Within HSE06 without dispersion (on r²SCAN+D3's structures), ZrP₂O₆F₂ (P3̄m1, #164) (scheme: MBD-FI, parts: layers) is found to have a HSE06 interlayer binding energy without van der Waals correction of -4.1 meV/Å^2.

Within HSE06 without dispersion (on r²SCAN+rVV10's structures), ZrHfS₆ (Pm, #6) (scheme: MBD-FI, parts: layers) is found to have a HSE06 interlayer binding energy without van der Waals correction of -1.9 meV/Å^2.